First-principles data

1. cubic Fe2AlGe (Fm-3m): PBEsol+SOC calculated band gap 0.0 eV
2. trigonal TiMnTe4 (P-3m1), at 0.5 GPa: HSE06 calculated band gap 0.0 eV
3. TiMo2RuN4 (P-3m1): HSE06 calculated band gap 0.0 eV
4. beta-V2O5 (P21/m): HSE06+D3(BJ) calculated band gap 3.0 eV; vs lab value: V2O5 (Pmmn): band gap = 2.2 eV (indirect)
5. monoclinic Na2CuGaF6 (C2/m), on the lattice of Ag2CuGaF6: HSE06 calculated band gap 4.2 eV
6. monoclinic Ni10SnSb (C2/m): HISS calculated band gap 0.0 eV
7. monoclinic MgSnSSe (C2/m): optB88-vdW calculated band gap 0.9 eV
8. orthorhombic IrRh3 (Pmmm): HSE06 calculated band gap 0.0 eV
9. rhombohedral MgBi2ZrO6 (R-3): HSE06 calculated band gap 3.8 eV
10. tetrataenite (NiFe), +3.6% shear strain between [001] and [100]: r2SCAN+SOC calculated band gap 0.0 eV
11. CsRhF6 (R-3): HSE06 calculated band gap 2.0 eV
12. tetragonal K2LiScBr6 (I4/m): r2SCAN50 calculated band gap 7.7 eV